compound  case  theory  r_min(Cd–P), charge state q = +1 [Å]  displacement of Cd from the lattice site in charge state +1 [Å]  r_min(Cd–P), charge state q = -1 [Å]  displacement of Cd from the lattice site in charge state -1 [Å]
zinc blende BP  Cd substituting for B  HSE06 hybrid DFT  2.26  0.09  2.26  0.06